DFT results

Within r2SCAN+rVV10, F2 adsorbed on the clean Cu(100) surface (coverage 0.99 per nm², reacted: split into 2 × F (on Cu), 1 F-F bond opened) is found to have a closest bonding distance of adsorbate F to surface Cu of 1.93 Å.